DFT results

crystal	symmetry	theory	formation energy per atom [eV/atom]	measured
CaAuGa	Imm2, orthorhombic	r2SCAN meta-GGA	-0.8	-
Na3SnCl6	R3	r²SCAN+rVV10	-1.7	-
Rh2CuIn	Fm-3m	r2SCAN meta-GGA	-0.2	-
CuS	F-43m, cubic	r2SCAN meta-GGA	-0.3	CuS (covellite, P63/mmc): formation enthalpy = -53.1 kJ/mol (298.15 K)
Sr2LaInN	P4/mmm, tetragonal	r²SCAN+rVV10	-0.8	-
Cs2NaNbF6	Fm-3m, cubic	r2SCAN meta-GGA	-3.1	-
Ba2La3Se6	C2/m, monoclinic	r²SCAN+rVV10	-2.3	-
In8Se	I4/mmm, tetragonal	r2SCAN meta-GGA	-0.1	-
Li5Pt2Si	P-4m2, tetragonal	r2SCAN meta-GGA	-0.6	-
Rb2PuCl6	P6_3mc, hexagonal	r²SCAN+rVV10	-2.3	-
Pt7Bi	Fm-3m, cubic	r2SCAN meta-GGA	0.0	-
K3Pm2SmTe6	C2/m	r²SCAN+rVV10	-1.7	-
Cu2HfS3	P2_1/m, monoclinic	r2SCAN meta-GGA	-1.0	-
BaYPd4In2	P-6m2, hexagonal	r2SCAN meta-GGA	-0.8	-
Rb2LaYS4	P2/m, monoclinic	r²SCAN+rVV10	-2.2	-
Sr2GaRuO6	C2/m, monoclinic	r2SCAN meta-GGA	-2.3	-